First-principles data

Within r2SCAN+D3(BJ), substitutional In on the Zr site in trigonal Zr₂Sn₂PtS₁₀ [P-3m1] (1 out of 6) is found to have a substitution energy of 4.7 eV.
the monoclinic Rb₂AuCuTe₂(100) surface [C2/m] (8.0-Å-thick slab) was studied in r2SCAN, where its surface energy equals 0.1 J/m².
the tetragonal ZrTiAg(001) surface [P4/nmm] (9.3-Å-thick slab) was studied in TM (remark: doubtful: it includes the strain energy of another functional's geometry), where its surface energy equals 1.7 J/m².
The (100) surface of Ba4As2O [I4mm] (10.1 Å film) was studied in vdW-DF-cx, where its ionization potential equals 1.4 eV.
Within PBEsol, rhombohedral MgHg₂ZnTe₄ [R3m] is found to have a shear modulus (Hill average) of 14.48 GPa, a Young's modulus (Hill average) of 38.92 GPa, an elastic constant C11 of 64.77 GPa, an elastic constant C12 of 32.31 GPa, an elastic constant C13 of 27.71 GPa and an elastic constant C33 of 69.28 GPa.
the tetragonal RhPd₄Ni₄(110) surface [I4/mmm] (5.6-Å-thick slab) was studied in PBEsol+DMFT, where its theoretical band gap equals 0.0 eV.
The (010) surface of Rb2AgNbS4 [Fddd] (10.1 Å film) was studied in HISS+SOC, where its electron affinity equals 3.1 eV.
Within LDA, neutral antisite As on the Sb sublattice (site 1 of 4) in orthorhombic Ga₈AsSb₇ [Amm2] (32-site supercell, all Δμ = 0 relative to the elemental phases) (remark: doubtful: it includes the strain energy of another functional's geometry) is found to have a formation energy of 0.0 eV.
Within r2SCAN, a neutral Si-site vacancy (site 4 of 7) in monoclinic Ge₃Si₁₃ [C2] (48-atom host supercell) is found to have a mean outward shift of the defect site's first shell of neighbours of -0.288 Å and a largest shift of a host atom of 0.455 Å.
rhombohedral VZrCN [R-3m] was studied in v2-sregTM, where its density of states within about 0.4 eV of the Fermi level equals 0.486 states/eV per atom.
Within r2SCAN+rVV10+SOC, the tetragonal TaRu₅Si₄(101) surface [P4/mmm] (11.4-Å-thick slab) (remark: doubtful: it includes the strain energy of another functional's geometry) is found to have a surface energy of 3.2 J/m².
Within WC, substitutional C on the O site (3-fold site) in monoclinic BaBiO₃ [C2/m] (x_C = 8.33%) is found to have a density of states within about 0.4 eV of the Fermi level of 0.186 states/eV per atom.
Within r2SCAN, substitutional Zr on the Sc site in tetragonal LaScTiIr₂ [I-4m2] (1 out of 5) is found to have a substitution energy of 0.2 eV.
Nb substituting for Ti in Ti3Ag3S8 [R-3m] (1 in 6) was studied in r2SCAN, where its lattice constant a equals 7.198 Å, its lattice constant c equals 18.98 Å, its mean distance from the doped site to its 6 nearest neighbours equals 2.466 Å and its change in volume per atom equals 0.748 %.
monoclinic InGa₄As₅ [Cm] was studied in PBEsol, where its theoretical band gap equals 0.2 eV. When Ga0.8In0.2As (alloy, F-43m) is measured, the band gap is 1.13 eV (film, 300 K, direct, epitaxial single crystal on (100) GaAs, n = 1e17 to 1e18 cm-3, electroreflectance).
Within PBEsol, substitutional Ge on the Bi site in tetragonal Ga₂SbBi [P-4m2] (1 out of 8) is found to have a substitution energy of 0.0 eV.